monoclinic Nb2TaV2Al (C2/m), +4.5% [001]/[010] shear strain by DFT-r2SCAN -> D(E) averaged from about 0.2 eV below to about 0.2 eV above EF 0.924 states/eV per atom, energy relative to the unstrained structure 7.257 meV atom⁻¹, shearing stress 3.196 GPa
tetragonal MgCdS2 (P-4m2) by DFT (LDA) -> single-crystal elastic constant C13 55.28 GPa, single-crystal elastic constant C33 71.35 GPa, single-crystal elastic constant C44 25.84 GPa, Poisson's ratio νH in the Hill approximation 0.371, aggregate compressional wave velocity VP 4.885 km/s, isotropic aggregate VS 2.213 km/s
fergusonite cerium niobate by DFT-HSE06 -> maximum local spin moment 0.924 μB
tetragonal NpTe2 (P4/nmm) by mBEEF -> net magnetization 1.3 μ_B/atom
tetragonal Ag5Cu3 (P4/mmm) by DFT-r2SCAN -> ΔHf 0.0 eV per atom
PbHg2SeTe2 (Cm) by GLLB-SC -> computed smallest direct gap 1.213 eV
rhombohedral CSi5 (R32) by GFN1-xTB (tight binding) -> single-crystal elastic constant C44 46.14 GPa, Poisson's ratio νH in the Hill approximation 0.281, HV (empirical estimate) 8.114 GPa, aggregate compressional wave velocity VP 8.575 km/s, isotropic aggregate VS 4.729 km/s, Debye temperature (elastic) 603.7 K
cubic ZrSi3 (Pm-3m) by DFT (LDA) -> D(E) averaged from about 0.4 eV below to about 0.4 eV above EF 0.497 states/eV per atom, isotropic shear modulus μ (Hill approximation) 46.67 GPa, Young's modulus (Voigt–Reuss–Hill average) 124.6 GPa, single-crystal elastic constant C11 173.0 GPa, single-crystal elastic constant C12 100.7 GPa, single-crystal elastic constant C13 109.6 GPa
triclinic In4Hf2PbO12 (P1) by DFT-r2SCAN (remark: doubtful) -> harmonic mean of the directional hole effective masses 2.284 m_0
monoclinic Ba2SnTe3 (C2/c) by DFT-PBEsol (remark: doubtful) -> harmonic mean of the directional hole effective masses 1.124 m_0
trigonal Ba3SrTaNbO9 (P3m1) by DFT-HSE06 -> computed smallest direct gap 4.798 eV
orthorhombic V2MoSn (Ama2), biaxial ε∥ = -1.5%, (010) plane by DFT-r2SCAN -> energy relative to the unstrained structure 7.089 meV atom⁻¹, mean biaxial stress (tension positive) -4.827 GPa